Calculated properties

1. MgO, H interstitial neighboring the H interstitial (H$_{i}$–H$_{i}$), in the q = 0 charge state: DFT (r2SCAN) (remark: such values missed their lab check) O 1s XPS binding energy shift from the pristine host (initial-state approximation, one atom 1.6 Å away from the defect center) -0.24 eV, ΔE$_B$(O 1s) relative to the perfect crystal (initial state, mean of 3 atoms 2.4 Å from the defect centre) -0.20 eV, ΔE$_B$(O 1s) relative to the perfect crystal (initial state, mean of 3 atoms 3.1 Å from the defect centre) 0.10 eV, ΔE$_B$(O 1s) relative to the perfect crystal (initial state, mean of 2 atoms 4.0 Å from the defect centre) -0.22 eV